DFT results

## orthorhombic CaHAs [Pnma]
PET-MAD-S 1.6 (machine-learned potential) results
lowest optical phonon at the zone centre (negative if imaginary): 80.21 cm⁻¹

## PtPd4Bi [C2/m]
MACE-MPA-0 (machine-learned potential) results
volume: 16.9 Å³ per atom